Relaxed structures from a DFT study of an O vacancy near the interface of monoclinic ZrO2(001) on amorphous SiO2

They can include metastable forms and reference structures, such as a clean host or a free molecule. Learned potentials proposed many of the starting structures, and made any amorphous part.

A periodic cell (O177Si39Zr50), relaxed in HSE06:
266
Lattice="11.5549 0 0 0.1303 11.6515 0 0 0 26.6745" pbc="T T T"
O 10.618 1.848 0.142
O 0.537 4.101 0.117
O 1.083 6.76 0.141
O 7.968 8.876 0.121
O 3.496 11.413 0.107
O 2.9 8.649 0.172
O 6.248 4.217 0.358
O 0.61 9.357 0.54
O 2.818 2.3 0.555
O 9.73 5.362 0.556
O 7.521 0.255 0.662
Zr 5.766 11.497 0.658
Zr 10.081 9.065 1.005
Zr 3.763 6.896 1.084
Zr 0.815 2.252 1.283
Zr 7.86 4.517 1.285
Zr 9.212 0.788 1.434
Zr 4.802 3.234 1.44
Zr 0.167 5.646 1.611
Zr 2.427 10.176 1.588
Zr 6.799 8.033 1.672
O 1.217 0.315 1.82
O 8.395 2.696 1.846
O 3.76 5.001 1.843
O 5.881 9.776 1.874
O 10.745 7.42 2.043
O 5.505 1.474 2.39
O 10.209 10.789 2.436
O 7.766 6.229 2.466
O 0.933 3.816 2.592
O 3.311 8.452 2.634
O 8.712 8.727 2.748
O 10.926 1.76 2.783
O 3.899 11.049 2.825
O 6.381 4.023 2.875
O 1.709 6.319 2.871
O 10.4 5.16 3.248
O 8.202 0.556 3.311
O 3.565 2.892 3.252
O 1.261 9.824 3.307
O 5.907 7.644 3.48
Zr 0.224 0.008 3.703
Zr 7.223 2.301 3.737
Zr 9.58 7.038 3.739
Zr 2.653 4.671 3.753
Zr 4.874 9.444 3.793
Zr 4.004 1.08 4.048
Zr 8.748 10.381 4.115
Zr 10.95 3.402 4.188
Zr 6.366 5.733 4.191
Zr 1.783 8.008 4.174
O 1.96 0.801 4.447
O 4.372 5.419 4.542
O 6.718 10.105 4.484
O 8.941 3.054 4.552
O 11.321 7.61 4.614
O 5.896 1.339 5.062
O 1.306 3.684 5.148
O 8.265 5.987 5.132
O 10.622 10.652 5.078
O 3.666 8.336 5.203
O 11.26 1.478 5.384
O 6.676 3.808 5.434
O 9.044 8.448 5.416
O 4.436 10.815 5.392
O 2.109 6.127 5.464
O 3.619 2.088 5.929
O 8.348 11.407 5.95
O 10.577 4.439 5.99
O 1.371 9.053 5.957
O 6.005 6.677 6.066
Zr 1.609 1.752 6.332
Zr 6.345 11.05 6.335
Zr 8.551 4.089 6.392
Zr 3.971 6.409 6.432
Zr 10.942 8.684 6.395
Zr 9.977 0.422 6.739
Zr 5.355 2.777 6.747
Zr 0.778 5.107 6.827
Zr 7.759 7.409 6.817
Zr 3.134 9.739 6.785
O 6.789 9.204 7.146
O 2.169 11.544 7.082
O 9.056 2.262 7.182
O 4.426 4.583 7.2
O 11.42 6.914 7.287
O 6.241 1.069 7.687
O 10.953 10.374 7.676
O 1.652 3.394 7.756
O 8.626 5.716 7.8
O 4.024 8.035 7.81
O 0.115 1.294 7.999
O 7.094 3.65 8.039
O 4.841 10.599 7.976
O 2.482 5.958 8.088
O 9.444 8.254 8.084
O 8.876 0.086 8.55
O 2.016 9.382 8.544
O 4.299 2.454 8.572
O 11.229 4.745 8.661
O 6.704 7.09 8.718
Zr 7.98 1.895 8.95
Zr 1.101 11.211 8.928
Zr 3.35 4.246 9.026
Zr 5.72 8.883 8.989
Zr 10.316 6.571 9.125
Zr 4.734 0.611 9.317
Zr 0.155 2.926 9.418
Zr 9.449 9.928 9.387
Zr 7.155 5.255 9.47
Zr 2.509 7.625 9.491
O 2.728 0.253 9.708
O 7.459 9.601 9.781
O 9.715 2.443 9.933
O 5.145 4.929 9.919
O 0.535 7.164 9.968
O 11.326 10.228 10.234
O 6.625 0.859 10.289
O 2.02 3.211 10.351
O 9.012 5.419 10.437
O 4.439 7.809 10.431
O 0.476 0.994 10.607
O 7.402 3.316 10.576
O 5.195 10.306 10.563
O 2.865 5.637 10.68
O 9.78 7.961 10.794
O 4.347 1.638 11.104
O 2.119 8.919 11.146
O 9.032 11.048 11.18
O 11.33 3.912 11.297
Zr 2.337 1.214 11.581
Zr 9.281 3.66 11.639
O 6.75 6.191 11.583
Zr 4.748 5.97 11.678
Zr 7.12 10.543 11.659
Zr 6.17 2.224 11.827
Zr 0.109 8.319 11.763
Zr 3.869 9.544 11.934
Zr 10.828 11.631 11.884
Zr 1.564 4.63 12.074
O 7.597 8.841 12.436
O 3.044 11.232 12.376
O 5.034 3.875 12.544
Zr 8.471 7.104 12.463
O 1.47 6.935 12.61
O 11.076 9.916 12.736
O 7.241 0.693 12.926
O 9.687 1.649 12.881
O 2.565 2.915 12.903
O 4.01 7.785 13.045
O 7.669 3.094 13.084
O 9.427 4.981 13.144
O 5.493 10.613 13.133
O 0.677 0.618 13.221
O 10.564 7.119 13.249
O 3.305 5.454 13.313
O 4.789 1.606 13.647
Si 4.026 3.116 13.59
Si 2.727 6.943 13.622
Si 8.284 1.722 13.698
O 0.469 4.83 13.68
Si 10.669 5.624 13.985
Si 5.046 0.06 14.276
O 1.585 9.877 14.308
O 8.151 7.009 14.448
Si 0.813 11.337 14.529
O 3.946 3.567 15.094
O 2.303 7.46 15.1
O 10.868 11.061 15.127
O 3.925 11.159 15.093
O 8.194 1.699 15.322
O 6.134 0.258 15.439
O 10.508 5.407 15.585
Si 1.632 8.856 15.582
O 9.075 9.147 15.681
O 1.496 0.351 15.783
Si 8.325 7.707 15.878
O 0.1 8.718 16.058
Si 10.462 9.83 16.11
Si 6.891 1.391 16.289
Si 2.919 11.189 16.337
O 5.994 2.738 16.522
O 6.876 7.913 16.54
Si 4.601 3.589 16.555
O 2.513 9.648 16.698
O 4.75 5.156 16.902
Si 10.364 5.859 17.127
O 9.131 6.896 17.053
O 3.493 2.938 17.522
O 3.417 0.289 17.606
O 0.173 6.576 17.619
O 10.353 10.4 17.601
O 7.223 0.755 17.737
O 4.64 7.736 17.714
Si 6.139 8.367 17.885
Si 4.217 6.196 18.03
O 6.359 9.958 17.985
O 10.132 4.685 18.263
O 2.636 6.092 18.258
Si 3.074 1.662 18.401
O 1.505 1.662 18.747
Si 7.081 11.171 18.778
Si 1.186 6.436 18.861
Si 10.139 10.702 19.158
O 6.679 7.752 19.297
O 4.99 5.727 19.365
O 8.534 10.802 19.418
O 10.793 0.411 19.52
O 3.999 1.724 19.705
Si 10.801 4.401 19.745
O 1.253 7.802 19.7
O 0.622 5.257 19.816
Si 0.389 1.469 19.908
O 6.019 11.519 19.944
O 11.168 2.867 20.049
O 10.818 9.524 20.047
Si 6.165 6.486 20.157
O 7.402 5.495 20.392
O 1.826 10.201 20.52
Si 0.708 9.017 20.587
Si 4.839 0.808 20.726
O 9.819 4.835 20.959
O 1.188 0.985 21.255
O 5.804 1.778 21.571
Si 8.364 5.027 21.6
O 5.503 6.878 21.593
Si 2.222 11.324 21.634
O 3.824 11.648 21.577
O 5.232 4.263 22.102
O 0.567 8.583 22.146
O 7.753 3.622 22.199
Si 6.246 3.046 22.441
Si 5.089 5.767 22.694
O 8.375 6.212 22.731
O 1.772 10.698 23.082
O 3.624 5.918 23.302
Si 0.803 9.433 23.504
O 6.104 5.893 23.944
O 6.069 2.51 23.968
Si 7.505 6.658 24.041
O 10.937 9.935 24.064
O 7.237 8.23 24.292
O 10.246 0.72 24.448
O 11.436 3.011 24.519
O 1.783 4.809 24.58
O 8.42 10.472 24.574
O 3.566 1.469 24.694
O 1.403 8.511 24.689
Si 3.312 5.254 24.754
O 10.816 5.513 24.852
Si 9.937 10.866 24.899
Si 4.843 2.462 24.998
O 4.195 3.93 25.083
Si 0.379 4.407 25.189
Si 11.231 1.635 25.303
O 8.259 6.075 25.35
Si 7.387 9.474 25.342
O 6.06 10.293 25.746
O 1.163 1.063 25.763
O 3.657 6.275 25.92
Si 9.79 6.257 25.854
Si 2.792 1.101 26.077
O 10.189 7.785 26.081
Si 1.404 8.251 26.286
O 5.289 1.86 26.453
O 10.06 10.842 26.52

A periodic cell (O177Si39Zr50, net moment 2 μB), relaxed in HSE06:
266
Lattice="11.5549 0 0 0.1303 11.6515 0 0 0 26.6745" pbc="T T T"
O 10.63 1.878 0.145
O 0.553 4.155 0.142
O 2.915 8.749 0.145
O 8.019 8.904 0.094
O 3.505 11.45 0.118
O 1.265 6.839 0.259
O 6.208 4.215 0.366
O 2.813 2.333 0.549
O 0.599 9.404 0.537
O 9.731 5.382 0.562
Zr 5.754 11.432 0.643
O 7.521 0.236 0.676
Zr 10.072 9.097 0.999
Zr 3.378 6.827 1.168
Zr 0.814 2.267 1.296
Zr 7.814 4.564 1.286
Zr 9.187 0.815 1.429
Zr 4.795 3.206 1.438
Zr 0.111 5.648 1.649
Zr 2.436 10.214 1.591
Zr 6.869 7.958 1.651
O 1.219 0.344 1.83
O 8.374 2.722 1.834
O 5.791 9.752 1.803
O 3.738 4.958 1.866
O 10.743 7.44 2.061
O 5.503 1.477 2.414
O 10.189 10.791 2.43
O 0.91 3.836 2.609
O 7.835 6.191 2.578
O 3.252 8.465 2.629
O 8.666 8.724 2.729
O 10.921 1.771 2.79
O 1.775 6.331 2.815
O 3.882 11.049 2.848
O 6.355 4.038 2.878
O 8.203 0.575 3.319
O 3.529 2.86 3.262
O 10.429 5.185 3.28
O 1.238 9.841 3.307
O 5.825 7.55 3.402
Zr 0.215 0.015 3.708
Zr 7.208 2.314 3.73
Zr 4.893 9.415 3.737
Zr 2.66 4.638 3.769
Zr 9.556 7.049 3.758
Zr 4.007 1.063 4.063
Zr 8.737 10.391 4.101
Zr 10.944 3.39 4.209
Zr 6.367 5.722 4.22
Zr 1.773 8.033 4.184
O 1.949 0.789 4.466
O 8.934 3.073 4.549
O 6.716 10.072 4.462
O 4.366 5.375 4.568
O 11.325 7.609 4.619
O 5.897 1.334 5.071
O 10.611 10.654 5.074
O 1.304 3.669 5.162
O 8.269 5.99 5.184
O 3.661 8.327 5.188
O 11.248 1.48 5.39
O 6.675 3.803 5.442
O 2.092 6.122 5.45
O 9.042 8.449 5.407
O 4.446 10.794 5.381
O 3.618 2.079 5.942
O 8.336 11.396 5.94
O 10.575 4.427 6.008
O 1.368 9.065 5.957
O 5.992 6.692 6.064
Zr 1.606 1.743 6.341
Zr 6.337 11.04 6.326
Zr 8.549 4.085 6.403
Zr 3.957 6.403 6.426
Zr 10.939 8.681 6.394
Zr 9.966 0.413 6.738
Zr 5.353 2.769 6.754
Zr 0.776 5.103 6.834
Zr 7.757 7.403 6.831
Zr 3.145 9.735 6.776
O 6.788 9.201 7.146
O 2.176 11.538 7.089
O 9.048 2.251 7.18
O 4.427 4.581 7.209
O 11.416 6.911 7.288
O 6.236 1.057 7.689
O 10.949 10.368 7.675
O 1.651 3.39 7.765
O 8.625 5.707 7.824
O 4.022 8.032 7.804
O 0.115 1.285 7.999
O 7.092 3.642 8.045
O 4.837 10.593 7.973
O 2.478 5.956 8.081
O 9.439 8.249 8.08
O 8.87 0.076 8.546
O 2.016 9.375 8.538
O 4.3 2.45 8.58
O 11.231 4.743 8.671
O 6.699 7.084 8.719
Zr 1.104 11.203 8.926
Zr 7.978 1.887 8.952
Zr 3.349 4.243 9.026
Zr 5.717 8.879 8.987
Zr 10.314 6.566 9.128
Zr 4.733 0.604 9.319
Zr 0.156 2.918 9.421
Zr 9.447 9.92 9.388
Zr 7.155 5.25 9.48
Zr 2.507 7.625 9.486
O 2.728 0.245 9.712
O 7.457 9.594 9.78
O 9.713 2.438 9.931
O 5.144 4.923 9.921
O 0.535 7.162 9.966
O 11.325 10.223 10.232
O 6.624 0.854 10.29
O 2.021 3.204 10.356
O 4.436 7.805 10.427
O 9.012 5.42 10.453
O 0.476 0.988 10.607
O 7.403 3.311 10.579
O 5.194 10.301 10.561
O 2.862 5.632 10.676
O 9.779 7.962 10.787
O 4.347 1.629 11.108
O 2.118 8.919 11.142
O 9.031 11.044 11.176
O 11.33 3.901 11.301
Zr 2.335 1.209 11.583
Zr 9.283 3.652 11.644
O 6.747 6.187 11.581
Zr 4.745 5.966 11.676
Zr 7.119 10.537 11.658
Zr 6.169 2.218 11.828
Zr 0.109 8.317 11.759
Zr 3.867 9.541 11.932
Zr 10.827 11.627 11.882
Zr 1.566 4.623 12.073
O 7.599 8.835 12.432
O 3.045 11.228 12.38
O 5.033 3.87 12.542
Zr 8.47 7.096 12.457
O 1.469 6.935 12.607
O 11.074 9.913 12.735
O 7.241 0.686 12.927
O 9.686 1.644 12.881
O 2.566 2.909 12.907
O 4.009 7.783 13.042
O 7.667 3.088 13.087
O 9.428 4.971 13.149
O 5.495 10.608 13.131
O 0.677 0.615 13.219
O 10.561 7.112 13.239
O 3.303 5.452 13.309
Si 4.028 3.112 13.59
Si 2.726 6.941 13.619
O 4.79 1.601 13.651
Si 8.283 1.715 13.699
O 0.472 4.828 13.678
Si 10.671 5.621 13.981
Si 5.047 0.054 14.275
O 1.585 9.873 14.305
O 8.145 7.001 14.442
Si 0.814 11.333 14.526
O 3.956 3.575 15.091
O 2.302 7.455 15.098
O 3.927 11.15 15.091
O 10.868 11.058 15.123
O 8.196 1.691 15.323
O 6.135 0.251 15.44
O 10.514 5.414 15.58
Si 1.631 8.851 15.578
O 9.074 9.14 15.669
O 1.498 0.346 15.779
Si 8.318 7.704 15.869
O 0.098 8.712 16.049
Si 10.459 9.823 16.101
Si 6.893 1.385 16.289
Si 2.92 11.182 16.334
O 5.995 2.731 16.523
O 6.871 7.92 16.531
Si 4.605 3.586 16.555
O 2.509 9.643 16.697
O 4.759 5.15 16.913
O 9.118 6.889 17.047
Si 10.358 5.86 17.122
O 3.489 2.931 17.511
O 3.419 0.282 17.601
O 0.156 6.588 17.625
O 10.346 10.39 17.593
O 7.226 0.749 17.736
O 4.636 7.734 17.705
Si 6.134 8.366 17.878
Si 4.209 6.196 18.026
O 6.352 9.957 17.989
O 10.133 4.675 18.245
O 2.625 6.091 18.234
Si 3.073 1.656 18.392
O 1.504 1.654 18.736
Si 7.081 11.168 18.779
Si 1.182 6.432 18.855
Si 10.138 10.692 19.15
O 6.675 7.745 19.287
O 4.962 5.738 19.377
O 8.534 10.792 19.416
O 10.793 0.401 19.509
O 3.997 1.723 19.696
Si 10.802 4.39 19.726
O 1.259 7.791 19.706
O 0.624 5.244 19.801
Si 0.389 1.46 19.896
O 6.025 11.525 19.947
O 11.166 2.857 20.036
O 10.821 9.515 20.036
Si 6.156 6.484 20.153
O 7.388 5.48 20.369
O 1.829 10.195 20.513
Si 0.711 9.012 20.581
Si 4.84 0.815 20.721
O 9.815 4.827 20.933
O 1.187 0.979 21.244
O 5.794 1.796 21.563
Si 8.361 5.025 21.573
O 5.517 6.884 21.596
Si 2.226 11.322 21.625
O 3.826 11.649 21.569
O 5.228 4.277 22.127
O 0.561 8.585 22.142
O 7.75 3.629 22.19
Si 6.245 3.054 22.443
Si 5.107 5.785 22.712
O 8.39 6.225 22.685
O 1.781 10.697 23.074
O 3.659 5.969 23.351
Si 0.801 9.441 23.493
O 6.143 5.91 23.945
O 6.088 2.499 23.965
Si 7.546 6.674 24.008
O 10.944 9.96 24.056
O 7.292 8.246 24.266
O 10.265 0.752 24.442
O 11.477 3.034 24.536
O 1.831 4.833 24.617
O 8.435 10.509 24.552
O 3.567 1.492 24.688
O 1.387 8.51 24.681
Si 3.363 5.278 24.795
O 10.876 5.544 24.871
Si 9.949 10.9 24.889
Si 4.863 2.465 25
O 4.236 3.941 25.07
Si 0.423 4.425 25.205
Si 11.249 1.655 25.31
O 8.316 6.082 25.3
Si 7.421 9.49 25.319
O 6.076 10.279 25.706
O 1.173 1.07 25.77
Si 9.819 6.267 25.852
O 3.701 6.261 25.993
Si 2.804 1.13 26.075
O 10.272 7.774 26.105
Si 1.423 8.335 26.284
O 5.287 1.853 26.453
O 10.07 10.87 26.508

A periodic cell (O177Si39Zr50, charge -1, net moment 1 μB), relaxed in HSE06:
266
Lattice="11.5549 0 0 0.1303 11.6515 0 0 0 26.6745" pbc="T T T"
O 10.606 1.858 0.136
O 0.531 4.102 0.119
O 1.055 6.753 0.129
O 7.984 8.912 0.12
O 3.473 11.401 0.1
O 2.915 8.639 0.172
O 6.179 4.134 0.331
O 2.8 2.3 0.544
O 0.618 9.351 0.538
O 9.713 5.374 0.578
Zr 5.757 11.442 0.647
O 7.519 0.257 0.652
Zr 10.069 9.081 1.005
Zr 3.868 6.914 1.081
Zr 0.801 2.258 1.284
Zr 7.763 4.599 1.261
Zr 9.176 0.833 1.431
Zr 4.762 3.214 1.433
Zr 0.163 5.66 1.619
Zr 6.828 7.939 1.635
Zr 2.425 10.169 1.585
O 1.208 0.322 1.821
O 8.361 2.747 1.838
O 5.822 9.79 1.833
O 3.757 5.009 1.87
O 10.738 7.435 2.048
O 5.495 1.485 2.405
O 10.197 10.822 2.427
O 0.93 3.817 2.59
O 7.85 6.21 2.585
O 3.296 8.451 2.631
O 10.919 1.778 2.787
O 8.723 8.753 2.762
O 3.866 11.058 2.839
O 6.345 4.058 2.866
O 1.676 6.32 2.901
O 8.19 0.585 3.313
O 3.528 2.878 3.256
O 10.437 5.186 3.29
O 1.246 9.828 3.303
O 5.87 7.602 3.452
Zr 0.216 0.014 3.689
Zr 7.213 2.337 3.711
Zr 2.659 4.68 3.739
Zr 9.568 7.052 3.743
Zr 4.893 9.436 3.739
Zr 4.004 1.077 4.044
Zr 8.746 10.397 4.093
Zr 10.95 3.418 4.184
Zr 6.371 5.743 4.205
Zr 1.782 8.015 4.168
O 1.95 0.801 4.458
O 6.723 10.101 4.475
O 8.937 3.076 4.554
O 4.37 5.408 4.568
O 11.326 7.629 4.627
O 5.896 1.348 5.064
O 10.617 10.656 5.074
O 1.302 3.687 5.155
O 8.272 5.994 5.19
O 3.668 8.335 5.198
O 11.251 1.481 5.387
O 6.673 3.813 5.434
O 9.041 8.456 5.428
O 4.443 10.809 5.381
O 2.105 6.134 5.477
O 3.618 2.09 5.937
O 8.346 11.413 5.949
O 10.579 4.434 6.013
O 1.375 9.07 5.961
O 6.003 6.697 6.078
Zr 1.605 1.757 6.321
Zr 6.345 11.055 6.314
Zr 8.553 4.099 6.387
Zr 3.97 6.416 6.423
Zr 10.947 8.69 6.385
Zr 9.973 0.426 6.725
Zr 5.354 2.778 6.737
Zr 0.781 5.112 6.82
Zr 7.766 7.413 6.822
Zr 3.143 9.744 6.764
O 2.174 11.55 7.087
O 9.055 2.264 7.185
O 4.429 4.587 7.21
O 6.793 9.213 7.152
O 11.419 6.918 7.294
O 6.244 1.076 7.688
O 10.954 10.386 7.677
O 1.656 3.404 7.763
O 8.633 5.72 7.829
O 4.027 8.048 7.811
O 0.119 1.302 8.001
O 7.096 3.659 8.04
O 4.844 10.61 7.973
O 2.487 5.968 8.094
O 9.448 8.261 8.094
O 2.019 9.387 8.543
O 8.876 0.09 8.552
O 4.302 2.456 8.577
O 11.235 4.752 8.677
O 6.703 7.095 8.729
Zr 7.981 1.899 8.939
Zr 1.106 11.214 8.915
Zr 3.352 4.25 9.018
Zr 5.722 8.89 8.978
Zr 10.321 6.575 9.122
Zr 4.74 0.614 9.308
Zr 0.161 2.929 9.412
Zr 9.452 9.937 9.378
Zr 7.161 5.259 9.467
Zr 2.511 7.635 9.478
O 2.734 0.251 9.713
O 7.464 9.601 9.785
O 9.718 2.449 9.937
O 5.149 4.933 9.923
O 0.539 7.175 9.97
O 11.327 10.228 10.234
O 6.628 0.859 10.289
O 2.023 3.208 10.356
O 4.436 7.811 10.433
O 9.011 5.428 10.46
O 0.48 0.994 10.607
O 7.404 3.319 10.575
O 5.199 10.306 10.561
O 2.864 5.633 10.681
O 9.784 7.959 10.805
O 4.353 1.638 11.107
O 2.119 8.93 11.148
O 9.035 11.051 11.182
O 11.335 3.913 11.305
Zr 2.343 1.213 11.572
Zr 9.287 3.664 11.635
O 6.75 6.199 11.594
Zr 4.75 5.977 11.669
Zr 7.125 10.539 11.654
Zr 6.175 2.224 11.819
Zr 0.114 8.323 11.759
Zr 3.868 9.548 11.926
Zr 10.832 11.632 11.877
Zr 1.57 4.627 12.067
O 7.611 8.841 12.441
O 3.051 11.238 12.387
O 5.039 3.873 12.546
Zr 8.481 7.1 12.45
O 1.474 6.942 12.609
O 11.084 9.922 12.741
O 7.241 0.692 12.928
O 9.691 1.644 12.887
O 2.569 2.913 12.905
O 7.673 3.094 13.084
O 4.01 7.799 13.051
O 5.499 10.606 13.133
O 0.675 0.619 13.226
O 9.438 4.973 13.154
O 3.312 5.46 13.311
O 10.571 7.117 13.254
Si 4.031 3.112 13.585
Si 2.731 6.947 13.618
O 4.793 1.602 13.653
Si 8.286 1.72 13.694
O 0.485 4.834 13.686
Si 10.68 5.623 13.985
Si 5.048 0.055 14.27
O 1.586 9.872 14.311
O 8.159 7.003 14.449
Si 0.811 11.331 14.525
O 3.95 3.565 15.09
O 2.304 7.454 15.102
O 10.869 11.055 15.136
O 3.929 11.154 15.094
O 8.193 1.696 15.321
O 6.133 0.249 15.441
O 10.52 5.403 15.588
Si 1.634 8.849 15.581
O 9.076 9.142 15.695
O 1.496 0.343 15.783
Si 8.329 7.698 15.876
O 0.103 8.71 16.061
Si 10.466 9.822 16.116
Si 6.892 1.383 16.285
Si 2.92 11.182 16.333
O 5.992 2.728 16.527
O 6.88 7.899 16.543
Si 4.6 3.582 16.551
O 2.515 9.642 16.699
O 4.75 5.147 16.904
Si 10.369 5.853 17.128
O 9.133 6.887 17.056
O 3.488 2.93 17.516
O 3.417 0.281 17.604
O 0.174 6.574 17.627
O 10.363 10.39 17.609
O 7.229 0.745 17.733
O 4.643 7.728 17.717
Si 6.144 8.354 17.887
Si 4.218 6.187 18.032
O 6.367 9.946 17.989
O 10.138 4.677 18.264
O 2.637 6.084 18.263
Si 3.075 1.654 18.397
O 1.507 1.655 18.748
Si 7.087 11.164 18.776
Si 1.188 6.432 18.868
Si 10.146 10.694 19.165
O 6.682 7.738 19.299
O 4.992 5.715 19.364
O 8.54 10.796 19.419
O 10.797 0.406 19.525
O 4.004 1.719 19.698
Si 10.802 4.395 19.749
O 1.26 7.8 19.703
O 0.622 5.254 19.822
Si 0.395 1.463 19.913
O 6.023 11.515 19.939
O 11.175 2.862 20.05
O 10.824 9.518 20.055
Si 6.165 6.473 20.162
O 7.402 5.479 20.391
O 1.831 10.2 20.517
Si 0.717 9.013 20.596
Si 4.846 0.807 20.722
O 9.815 4.823 20.958
O 1.197 0.981 21.257
O 5.81 1.78 21.558
Si 8.36 5.017 21.607
O 5.499 6.87 21.591
Si 2.231 11.318 21.638
O 3.832 11.644 21.569
O 5.232 4.261 22.099
O 7.75 3.614 22.205
O 0.585 8.575 22.151
Si 6.24 3.042 22.45
Si 5.085 5.763 22.701
O 8.372 6.207 22.725
O 1.791 10.688 23.081
O 3.619 5.921 23.298
Si 0.816 9.426 23.514
O 6.106 5.889 23.941
O 6.052 2.491 23.964
Si 7.512 6.647 24.049
O 10.95 9.943 24.047
O 7.261 8.22 24.293
O 10.246 0.724 24.435
O 11.437 3.014 24.517
O 1.771 4.822 24.572
O 8.434 10.467 24.552
O 3.534 1.461 24.674
O 1.413 8.507 24.695
Si 3.303 5.255 24.756
O 10.806 5.512 24.861
Si 9.946 10.868 24.892
Si 4.819 2.446 24.995
O 4.174 3.916 25.043
Si 0.374 4.411 25.196
Si 11.225 1.638 25.302
O 8.264 6.036 25.34
Si 7.403 9.475 25.338
O 6.063 10.288 25.701
O 1.15 1.055 25.758
O 3.66 6.268 25.918
Si 9.785 6.255 25.872
Si 2.782 1.094 26.072
O 10.168 7.787 26.079
Si 1.42 8.238 26.298
O 5.238 1.822 26.44
O 10.078 10.845 26.505
